First-principles data

| Crystal | Space group | Case | Theory | Theoretical band gap [eV] |
|---|---|---|---|---|
| LiPt3Sr2Sb4 | P-4m2 | - | HSEsol | 0.0 |
| Zn5BeS4Te2 | P3m1 | - | HSE | 1.3 |
| Lu3Zn4Si2 | P-62m | - | HSE | 0.0 |
| TaTi | Pmmn | - | HSE | 0.0 |
| PbHgSe2 | I-42d | - | GW (G0W0 from HSE06) | 1.8 |
| AuRb4I2Cl | P2/m | - | TM | 3.2 |
| Pb8AgCuAu2Ni4 | C2/m | at 1 GPa | vdW-DF2 | 0.0 |
| SnCdCu2SeTe3 | P1 | - | HSE | 0.5 |
| CoTiB2 | P2_1/c | - | vdW-DF | 0.0 |
| Mg2BeSeTe2 | Imm2 | -2.4% biaxial strain in the (010) plane | HSEsol | 2.1 |
| Sn3Gd | P4/mmm | -1% uniaxial strain along [110] | HSE | 0.0 |
| CoScGeC | Pmc2_1 | - | PBEsol+DMFT | 0.0 |